First-principles data

At the PBEsol level, the (11$\bar{2}$0) surface of LiPt [P$\bar{6}$m2] (5.5 Å film) (remark: doubtful) shows a vacuum work function of 4.16 eV. According to r2SCAN, the (0001) surface of dhcp Al [P6$_3$/mmc] (16.5 Å film) has a vacuum work function of 4.13 eV. When Al (phase not stated) is measured, the work function is 4.25 eV (in vacuum). According to PBEsol, the (010) surface of HfMoAs4 [Cm] (10.1 Å film) has a vacuum work function of 4.49 eV. According to vdW-DF-cx, the (001) surface of HfZr$_2$CN$_2$ [Immm] (14.7 Å film) has a vacuum work function of 2.14 eV. According to LAK, a sheet of WMoO6 [Amm2] (2 layers) (remark: doubtful) has a vacuum work function of 7.86 eV. At the LDA level, the (11$\bar{2}$0) surface of Ge$_2$SiC [R3m] (5.3 Å film) shows a vacuum work function of 5.03 eV. According to LDA, the (010) surface of GeSiC [C2/m] (3.4 Å film) (remark: doubtful) has a vacuum work function of 3.98 eV. According to r²SCAN+rVV10, the (110) surface of bcc Ta (9.3 Å film) has a vacuum work function of 5.01 eV. In experiments on it, the work function is 4.75 eV (single crystal, (110) face, thermionic emission). At the optB86b-vdW level, a sheet of HfSnSe4 [C2/m] (1 layer) shows a vacuum work function of 5.97 eV. At the PBEsol level, the (11$\bar{2}$0) surface of LiMoC$_2$ [R$\bar{3}$m] (7.7 Å film) shows a vacuum work function of 4.79 eV. According to PBEsol, the (311) surface of SrB$_6$ [Pm$\bar{3}$m] (6.3 Å film) has a vacuum work function of 3.76 eV. When SrB6 (Pm-3m) is measured, the work function is 2.7 eV. According to HSEsol, the (11$\bar{2}$0) surface of Sn$_2$SeTe [R$\bar{3}$m] (6.5 Å film) (remark: doubtful: the step to a band edge, which was taken from another method's bands, may not hold here) has a vacuum work function of 4.63 eV.